Calculated properties

Au6 Cu5 in Immm, no. 71
functional: r²SCAN
mean energy for a set of vacant lattice sites: 0.49 eV

Ir2 Ni1 U1 in P4/mmm, no. 123
functional: r²SCAN
mean energy for a set of vacant lattice sites: 1.53 eV

Cu1 Sc2 Si2 in C2/m, no. 12
functional: r²SCAN
mean energy for a set of vacant lattice sites: 1.73 eV

orthorhombic nickel germanide in Pnma, no. 62
functional: r²SCAN
mean energy for a set of vacant lattice sites: 1.25 eV

La1 Ni2 Sb1 Sn1 in P4/nmm, no. 129
functional: r²SCAN
mean energy for a set of vacant lattice sites: 1.42 eV

Mn5Al8 in I-43m
functional: r²SCAN
mean energy for a set of vacant lattice sites: 1.16 eV

Bi2 Ca1 in Cmcm, no. 63
functional: r2SCAN+rVV10
mean energy for a set of vacant lattice sites: 0.75 eV

HoNi5Zn7 in Imm2
functional: r²SCAN
mean energy for a set of vacant lattice sites: 1.07 eV

LaSnBi in Cmcm
functional: r2SCAN+rVV10
mean energy for a set of vacant lattice sites: 1.71 eV

MnFeCo2 in P4/mmm
functional: r²SCAN
mean energy for a set of vacant lattice sites: 2.31 eV

Sc5 Si3 in P6$_3$/mcm, no. 193
functional: r²SCAN
mean energy for a set of vacant lattice sites: 2.07 eV

alpha-Ce$_3$Al
functional: r²SCAN
mean energy for a set of vacant lattice sites: 1.30 eV